Simulation summary

[PBEsol+D3] In2AlPAs2 (Cm, No. 8), neutral In vacancy (VIn), 30-atom supercell, elemental reference states (remark: doubtful: it includes the strain energy of another functional's geometry): ΔEf = 3.75 eV
[SevenNet-l3i5 (machine-learned potential)] TiNbC (P3m1, No. 156) (remark: without LO-TO splitting): highest-frequency Γ mode without LO–TO splitting = 577 cm⁻¹
[DFT-PBEsol] orthorhombic PtSi (Pnma), (001) surface, 6.0 Å film: WF = 4.73 eV; vs experiment: PtSi (Pnma): work function = 4.97 eV
[SevenNet-l3i5 (machine-learned potential)] K2TaNbO6 (I4mm, No. 107): mean atomic volume = 13.4 Å³ per atom
[DFT-PBEsol] Fe2CoAl (P4/mmm): mean atomic volume = 11.3 Å³ per atom
[DFT-r2SCAN] NaReO4 (I4_1/a, No. 88): lattice parameter a = 5.335 Å, unit-cell parameter c = 11.58 Å, volumetric mass density = 5.506 g cm⁻³, nearest-neighbor distance averaged over all atoms = 1.870 Å, shortest interatomic distance d_min = 1.745 Å; vs experiment: a = 5.36, c = 11.72 Å (scheelite type), density = 5.39 g/cm³
[HSE03] Ga3PAs2(100) slab (Imm2, No. 44), slab thickness = 3.9 Å: ionization energy = 5.65 eV
[DFT-r2SCAN] Al, (0001)-oriented slab, about 12 Å thick, with germanium in place of the outermost aluminum: WF = 4.30 eV
[DFT-PBEsol] MnFeNi (P3m1, No. 156), neutral Fe vacancy (VFe), simulation box of 27 atoms (remark: doubtful): total spin magnetic moment of the cell = 0.629 μ_B
[DFT-PBEsol] KCo2SbAs(100) slab (I4mm, No. 107), slab thickness = 5.7 Å: DOS within ~0.2 eV of EF = 1.083 states/eV per atom
[DFT-PBE] LuScSbBi(11-20) slab (R3m, No. 160), slab thickness = 8.6 Å: calculated bandgap = 0.00 eV
[DFT-r2SCAN] TaWSi4 (Cmmm), (010) surface, 15.9 Å film: DOS within ~0.2 eV of EF = 0.273 states/eV per atom
[DFT (LDA)] hcp Fe (P63/mmc): DOS within ~0.2 eV of EF = 1.135 states/eV per atom, average Fermi velocity = 3.951 10⁵ m/s
[DFT-r2SCAN] A-type Ce2O3(0001) slab, slab thickness = 5.9 Å (remark: doubtful): WF = 2.41 eV; vs experiment: Ce2O3 (phase not stated): work function = 3.21 eV (1700 K, effective work function, thermionic emission)
[r²SCAN+SOC] CaPtGa(010) slab (Pnma, No. 62), slab thickness = 8.8 Å: WF = 3.56 eV
[AM05] Fe2Ni, (10-10)-oriented slab, thickness ≈ 10 Å, indexed as {211} in the underlying cubic cell, Mn substituted for the outermost Fe: net magnetic moment μ = 2.23 μB/atom
[DFT-PBE] CoNiAl2 (Cmcm, No. 63): DOS within ~0.2 eV of EF = 0.670 states/eV per atom, spin polarisation in the vicinity of the Fermi level = -11.93 %, highest spin moment of any atom = 0.319 μ_B
[DFT-PBEsol] HfTiGe2Si2(110) slab (F222, No. 22), slab thickness = 8.6 Å: WF = 4.15 eV
[PET-OMat-S (machine-learned potential)] Sb2Se2Te, As incorporated on the Te sublattice (AsTe) in a sheet, site fraction 1/7: ΔE_sub = 0.80 eV
[DFT-PBE] B1 AlN, C incorporated on the N sublattice (CN), x_C = 3.7% (remark: doubtful: the moment doesn't fit the electron count, so bands are partly filled on this k-mesh): total spin magnetic moment of the cell = 0.787 μ_B, highest spin moment of any atom = 0.270 μ_B
[r²SCAN+D3(BJ)-ATM] In2Ga5P5As2 (Cm, No. 8), Ge incorporated on the As sublattice (GeAs) (site 2 of 2), site fraction 1/6 (remark: doubtful: it includes the strain energy of another functional's geometry): ΔE_sub = 1.48 eV
[r²SCAN+D4] BiTeI (P6_3mc, No. 186): hole eff. mass (directional harmonic avg.) = 0.808 m_0
[PET-OMat-S (machine-learned potential)] ScNbO4 (Pmc21), Ta substituting for Nb, 1 in 4: ΔE_sub = -1.04 eV
[DFT (LDA)] Sn2Ge2S3Te (Pm, No. 6): hole eff. mass (directional harmonic avg.) = 0.344 m_0
[DFT-r2SCAN] Ta3W5 (Pmmm, No. 47): heat of formation = -0.08 eV per atom
[SevenNet-0+D3(BJ) (machine-learned potential)] Ba4Zr2HfPbO12 (I4/mmm, No. 139): mean atomic volume = 15.2 Å³ per atom
[DFT-PBEsol] Ru2TaNbO8 (Immm, No. 71): heat of formation = -1.95 eV per atom
[vdW-DF-cx] hexagonal Na3Bi (P6_3/mmc, No. 194), neutral Bi self-interstitial (Bi_{i}), 24-atom supercell, Bi-rich conditions (remark: doubtful: it includes the strain energy of another functional's geometry): ΔEf = 0.95 eV
[DFT-PBEsol] ordered Ga0.5Al0.5As(11-20) slab (P3m1, No. 156), slab thickness = 4.0 Å: E_vac − E_CBM = 3.65 eV
[MACE-MPA-0 (machine-learned potential)] FeB-type YNi(001) slab (Pnma, No. 62), slab thickness = 13.5 Å: surface energy γ = 1.21 J/m^2
[DFT-PBE] In3Al2As4Sb (R3m): mean atomic volume = 28.4 Å³ per atom
[revTPSS] SrHfNi2Bi2 (R3m, No. 160) (remark: doubtful: it includes the strain energy of another functional's geometry): heat of formation = -0.39 eV per atom